{"compound": "VCO4", "space_group": "Cmm2", "method": "r2SCAN+D4", "static dielectric constant": 19.6}
{"compound": "lithium platinum hydride LiPtH2", "space_group": "R-3m", "method": "DFT (r2SCAN)", "resistivity at 300 K of a square wire 8 nm wide in r2SCAN [μΩ cm]": 8.6}